Computed values

Task: estimate the GGA-PBEsol result for Pt4Pd5Au3 in Cm, #8 (remark: doubtful).
Answer: PtPd2–PtAu2 mixing energy (P-3m1 endmembers as reference) -20.80 meV/atom